At the PBEsol on HSE06 geometries level, Ti on Hf's site next to Zr on Hf's site in HfO2 (space group Pca21) (charge +1, spin 1/2, about C1 symmetry, nucleus: Ti with 7 O at 1.88 to 2.27 Å, part of the defect, 2.15 Å from the atom with the most spin) (remark: a lower, rearranged state exists; the electron may be partly the host's own) shows a Voronoi atomic spin population ρ of -0.022 electrons.